Task: estimate the PET-OMAD-S (machine-learned potential) result for In₃Ga₄BAs₈ (P3m1, #156).
Answer: lowest optical phonon at the zone centre (negative if imaginary) 24.81 cm⁻¹

Task: estimate the DFT-PBEsol result for Hf₂Cu₂AlSiAs₂ (P4̄m2, #115).
Answer: lowest optical phonon at the zone centre (negative if imaginary) 79.75 cm⁻¹